SiO2 on (110) silicon, Si dangling bond (backed by three Si, a centre of the Pb family) near the interface, 0.7 Å into the Si from interface 2, total charge 0, reaction: Si• + HF → Si-F + H; HSE (remark: one path at one site in one model; the released atom ends up bonded, not free; an end point may not be fully relaxed; not checked against measurements); energy of the reaction-path end point relative to the neutral dangling bond and HF at infinite separation 0.21 eV; ΔE(∞), reactants and products each at infinite separation 0.60 eV
a Ge dangling bond (backed by two O and one Ge) near the interface of GeO2 on Ge(001) (model 2), 1.1 Å into the amorphous GeO2 from interface 1, total charge 0, reaction: Ge• + HF → Ge-F + H; r²SCAN+rVV10 (remark: one path at one site in one model; an end point may not be fully relaxed; not checked against measurements); energy of the reaction-path end point relative to the neutral dangling bond and HF at infinite separation 0.62 eV; ΔE(∞), reactants and products each at infinite separation 0.79 eV
Si dangling-bond trap with three C back-bonds near the nitridated SiO2/4H-SiC interface on the polar faces, 0.7 Å into the 4H-SiC from interface 1, the Si face, (0001), of 4H-SiC against nitrided SiO2, total charge 0, reaction: Si• + HF → Si-F + H; r²SCAN (remark: one path at one site in one model; the products have a lower arrangement; not checked against measurements); energy of the reaction-path end point relative to the neutral dangling bond and HF at infinite separation -0.14 eV
N3≡Ga• dangling bond near the SiO2/Al0.25Ga0.75N polar-face interfaces, 0.6 Å into the Al0.25Ga0.75N from interface 1, the metal face, (0001), of Al0.25Ga0.75N against SiO2, total charge 0, reaction: among the atoms of Ga• + HF, a step that breaks O-H and forms O-H; r²SCAN (remark: one path at one site in one model; not checked against measurements); energy of the reaction-path end point relative to the neutral dangling bond and HF at infinite separation -0.58 eV; ΔE(∞), reactants and products each at infinite separation 0.50 eV